transition-state theory on optB88-vdW//r2SCAN+rVV10 (no better than guessing on published processes) run on natively oxidised tungsten (modelled by amorphous WO3 with 4.1 OH per square nanometre) against amorphous HfO2 with 6.7 OH per square nanometre, initial uptake of MoO2Cl2 after the inhibitor butanethiol (100 Pa; a layer with a one-molecule gap in each cell wherever it stays), precursor partial pressure 10 Pa (remark: r2SCAN+rVV10 missed its lab check on sticking probabilities; first steps on ideal surfaces, not a film's selectivity; one patch of a glass that a learned potential made; the limits are for a further step that takes 1 s or no time; this approach missed its lab check on selectivity; uptake on oxidised W is rough) finished: lower limit of log10(uptake rate on oxidized W / uptake rate on HfO2) at 250 °C = -2.3, upper limit of lg(R_W,ox/R_HfO2) at T = 250 °C = -0.5